Simulation summary

1. ordered Sn0.25Ge0.75O2 in No. 71, (001) surface plane, 2 O termination above SnGe3O4, from the bulk band edges: HSE06 hybrid DFT valence band maximum below the vacuum level 8.89 eV
2. M'-YbTaO4, (11-1) surface plane, O termination above 2 O, from the bulk band edges: r2SCAN meta-GGA valence band maximum below the vacuum level 7.28 eV
3. Cs3In2Br9 in No. 194, (10-11) surface plane, Br (out of CsBr) termination above Cs (out of CsBr) and Cs2Br6, from the bulk band edges: r2SCAN+rVV10 valence band maximum below the vacuum level 6.45 eV
4. TbCuS2 in No. 14, (102) surface plane, Cu termination above Tb, from the bulk band edges: HSE06 hybrid DFT (remark: 4f levels left out) valence band maximum below the vacuum level 5.26 eV